{"formula": "Si-terminated C49-TiSi₂(021) surface with one Si atom of its top plane replaced by H", "case": "axes a < c < b, H sits at the side of the vacancy, whose formation is included", "xc": "r2SCAN+rVV10 on rescaled rev-vdW-DF2 geometries", "remark": "the same calculation in rev-vdW-DF2 missed its lab check on pure metals; the real surface would probably be partly covered by its own adatoms", "replacement energy of Si by H, with ½ H₂(g) as the H source and solid Si as the Si reservoir [eV]": -0.08, "energy of segregation from the corresponding site 5.4 Å deep to this site (negative if favorable) [eV]": -1.50}
{"formula": "substitutional Ti at a site 5.2 Å below the Mo(111) surface", "xc": "BEEF-vdW on rescaled rev-vdW-DF2 geometries", "remark": "the same calculation in rev-vdW-DF2 missed its lab check on pure metals", "energy to replace one molybdenum atom with titanium using the elemental solids as reservoirs [eV]": -0.56}